Calculated properties

Compound & Space group & Case & Theory & Remark & Result \\
\hline
GaVGe$_2$ & R3m & - & r2SCAN & - & density of electronic states g(E) within roughly 0.2 eV on either side of the Fermi level 0.639 states/eV per atom; mean Fermi velocity ⟨v$_F$⟩ 4.711 10⁵ m/s \\
MoSiC$_2$ & P$\bar{4}$m2 & +3% biaxial strain in the (001) plane, other dimensions held & PBEsol & - & density of electronic states g(E) within roughly 0.2 eV on either side of the Fermi level 0.668 states/eV per atom; mean Fermi velocity ⟨v$_F$⟩ 3.924 10⁵ m/s; energy difference ΔE with respect to the unstrained lattice 26.73 meV/atom; mean biaxial stress (tension positive) 11.86 GPa \\
Pt$_3$PdSi$_4$ & Pm & +1.5% uniaxial strain along [100], other dimensions held & PBE & - & density of electronic states g(E) within roughly 0.2 eV on either side of the Fermi level 0.241 states/eV per atom \\
LiPtF$_6$ & R$\bar{3}$ & - & PBEsol & - & density of electronic states g(E) within roughly 0.2 eV on either side of the Fermi level 0.963 states/eV per atom \\
Al$_5$P$_3$AsSb & Cm & on the lattice of Ga5P3AsSb & PBEsol & doubtful: it relaxed to a cell whose proportions differ from the given one's by over 8% & density of electronic states g(E) within roughly 0.2 eV on either side of the Fermi level 0.050 states/eV per atom \\
TaWTe$_4$ & P$\bar{6}$m2 & +0.75% shear strain between [1-100] and [0001] & LDA & - & density of electronic states g(E) within roughly 0.2 eV on either side of the Fermi level 0.532 states/eV per atom \\
L11 PtCu & R-3m & at 12 GPa & PBEsol & - & density of electronic states g(E) within roughly 0.2 eV on either side of the Fermi level 0.396 states/eV per atom; mean Fermi velocity ⟨v$_F$⟩ 7.796 10⁵ m/s; H − H(CsCl-type) -57.74 meV/atom \\
fluorite-type CuAl$_2$ & - & - & LDA (VWN) & - & density of electronic states g(E) within roughly 0.2 eV on either side of the Fermi level 0.283 states/eV per atom; mean Fermi velocity ⟨v$_F$⟩ 11.36 10⁵ m/s \\